First-principles data

formula & symmetry & functional & result \\
\hline
Zr$_{2}$Si & P4/nmm & GGA-PBEsol & bulk modulus 129 GPa \\
MoSi2-type AlAu$_{2}$ & I4/mmm & EAM (force field) & elastic constant C11 110.0 GPa; elastic constant C12 124.9 GPa; elastic constant C13 101.9 GPa; elastic constant C33 123.9 GPa; elastic constant C44 31.91 GPa \\